DFT results

KLaTi₂O₆ (I4̄2m, #121) was studied in PBEsol, where its ΔE_f equals -3.13 eV atom⁻¹. Ga₂SbBi (R3m, #160) was studied in PET-OMAD-S (machine-learned potential), where its V/N equals 30.0 Å^3/atom.